Simulation summary

low quartz (silica), hafnium substitutional on silicon complexed with interstitial lithium / HSE06 (remark: the host may rearrange around Hf_Si–Li_i(-1); the host may rearrange around Li_i(-1)) / binding energy (positive if they attract) (Hf_Si(0) + Li_i(-1) → Hf_Si–Li_i(-1)): 1.19 eV
monoclinic hafnia (P21/c), tungsten substitutional on hafnium complexed with the oxygen self-interstitial / HSE06 (remark: W_Hf–O_i(+2) is lower with its parts further apart) / binding energy (positive if they attract) (W_Hf(+2) + O_i(0) → W_Hf–O_i(+2)): -0.24 eV